Simulation summary

| Crystal | Symmetry | Theory | Computed band gap [eV] |
|---|---|---|---|
| K5H4F | Immm | r2SCANh | 4.70 |
| Cd$_3$S$_2$Se | Immm | HSE | 0.71 |